Computed values

third intermediate in the aqueous cleavage of the Si-N bond of Si(NH2)3-NHSiH3 (a cluster model of silicon nitride) by water (helped by F⁻), 3 further explicit waters, etchant at 1 mol/L, associative path; at this point: adduct
functional: B3LYP-D4/C-PCM
Si(central)–N(leaving) bond length: 2.054 Å
internuclear separation R(Si–O) of the new bond: 1.612 Å
∠(new ligand–central atom–leaving group): 94 degrees

second transition state in the aqueous cleavage of the Si-N bond of Si(OH)3-NH2 (a cluster model of silicon nitride) by F⁻, 4 further explicit waters, etchant at 1 mol/L, associative path; at this point: H transfer
functional: B3LYP-D4/C-PCM
Si(central)–N(leaving) bond length: 1.851 Å
magnitude of the unstable-mode frequency: 994 cm^-1

the third intermediate in the aqueous cleavage of the Si-N bond of Si(OH)2F-NHSiH3 (a cluster model of silicon nitride) by water (helped by H3PO4), 3 further explicit waters, etchant at 1 mol/L, associative path; at this point: adduct
functional: B3LYP-D4/C-PCM
Si(central)–N(leaving) bond length: 1.946 Å

the first intermediate in the aqueous cleavage of the Si-N bond of Si(NH2)2F-NHSiH3 (a cluster model of silicon nitride) by HF2⁻, 6 further explicit waters, etchant at 1 mol/L, associative path; at this point: adduct
functional: B3LYP-D4/C-PCM
Si(central)–N(leaving) bond length: 1.724 Å

reactant complex of the gas-phase reaction Si(CH3)3(NHSi(CH3)3) + HOSiH2OSiH2OH → Si(CH3)3(OSiH2OSiH2OH) + Si(CH3)3(NH2), singlet; path: proton relay through the neighboring OH; second reactant: a molecular model of a pair of neighbouring silanols; surface modeled: silica
functional: ωB97X-D3(BJ)
Si–N distance (bond broken in the reaction): 1.75 Å
Mayer bond order (MBO) of the Si–N bond cleaved during the reaction: 0.99
H-O distance (shorter bond that the reaction breaks): 0.96 Å
H-O Mayer bond order (shorter bond that the reaction breaks): 0.91
H-O distance (longer bond that the reaction breaks): 0.99 Å
H-O Mayer bond order (longer bond that the reaction breaks): 0.85

the second intermediate in the aqueous cleavage of the Si-N bond of Si(NHSiH3)2(OH)-NHSiH3 (a cluster model of silicon nitride) by H3PO4, 3 further explicit waters, etchant at 1 mol/L, associative path; at this point: adduct
functional: B3LYP-D4/C-PCM
Si(central)–N(leaving) bond length: 1.973 Å

the second intermediate in the aqueous cleavage of the Si-N bond of Si(NH2)3-NHSiH3 (a cluster model of silicon nitride) by HF, 3 further explicit waters, etchant at 1 mol/L, associative path; at this point: adduct
functional: B3LYP-D4/C-PCM
Si(central)–N(leaving) bond length: 1.864 Å
internuclear separation R(Si–F) of the new bond: 1.711 Å
∠(new ligand–central atom–leaving group): 89 degrees

third transition state for H₃PO₄-assisted hydrolysis of the Si–N bond in the silicon nitride cluster model Si(NHSiH₃)(OH)₂-NHSiH₃ in aqueous solution, 3 further explicit waters, etchant at 1 mol/L, associative path; at this point: H transfer
functional: B3LYP-D4/C-PCM
Si(central)–N(leaving) bond length: 2.063 Å
magnitude of the unstable-mode frequency: 841 cm^-1